DFT results

According to r2SCAN ΔSCF on r2SCAN+rVV10 geometries, a surface Hf atom (bonded to 3 O and 5 F, and to N of the adsorbate; 1.6 Å below the adsorbate-free surface's top heavy atom) beside intact adsorbed Hf(NMe2)4 on fluorinated monoclinic HfO₂(-111) with a surface F density of 18.3 × 10¹⁴ cm⁻² (adsorption density 0.76 nm⁻²) (remark: its lab check passed, but had no case like this; the surface is metastable, as it has a lower form; a bond of the surface opens; less sure for a transition metal in a compound) has a XPS chemical shift of Hf 4f7/2 from the substrate component of 1.30 eV, a Hf 4f7/2 BE shift from the substrate line (initial-state part only) of 1.36 eV and a Hf 4f7/2 XPS shift due to final-state effects, measured from the substrate's own peak of -0.06 eV.
According to HSE06 ΔSCF on r2SCAN+rVV10 geometries, a Hf atom (in C12H15Hf; bonded to H and 10 C, and to O of the surface) of the adsorbed product of the step O-Hf(MeCp)2(OMe)* → O-HfH(MeCp)2* + H2C=O (earlier: Hf(MeCp)2Me(OMe) binds at O-H and loses Me as CH4) on (101) face of alpha-cristobalite SiO₂ carrying 4.9 hydroxyls per square nanometre as single silanols (adsorption density 0.61 nm⁻²) (remark: not checked against measurements; the product may have lower forms; less sure for a transition metal in a compound) has a core-level Hf 4f7/2 binding-energy shift (relative to Hf bonded to O and 11 C in gaseous Hf(MeCp)2Me(OMe)) of 0.69 eV.